Simulation summary

formula & symmetry & case & method & result \\
\hline
hafnium nitride (HfN) & Fm$\bar{3}$m, cubic & Ta randomly substituted for Hf, c = 2.9/100 per lattice site, or 6% relative to Hf sites only & DFT-PBEsol & typical Ta–Ta NN distance 4.79 angstrom; typical distance d(Ta–Hf) to the closest Hf atom 3.13 angstrom; typical distance d(Ta–N) to the closest N atom 2.24 angstrom; typical Hf–Hf NN distance 3.15 angstrom; typical distance d(Hf–N) to the closest N atom 2.23 angstrom; typical N–N NN distance 3.15 angstrom \\
tantalum silicide (TaSi$_{2}$) & P6$_{2}$22, hexagonal & Ta randomly substituted for Si, c = 5.8/100 per lattice site, or 9% relative to Si sites only & DFT-PBEsol & typical Ta–Ta NN distance 2.78 angstrom; typical distance d(Ta–Si) to the closest Si atom 2.60 angstrom; typical Si–Si NN distance 2.57 angstrom \\